According to DFT (r2SCAN), P-phase NbNaO3 has a theoretical band gap of 2.91 eV. In experiments on it, the band gap is 3.48 eV.